Simulation summary

1. Al₃Ga₃P₅As in P1, No. 1: SCAN+rVV10 (remark: doubtful: it includes the strain energy of another functional's geometry) energy of mixing from Ga6P5As and Al6P5As in the C2 structure 3.889 meV/atom